Simulation summary

Formula	Space group	Functional	Calculated bandgap energy [eV]
orthorhombic MgFe₂AsN	Cmcm	r2SCAN meta-GGA	0.00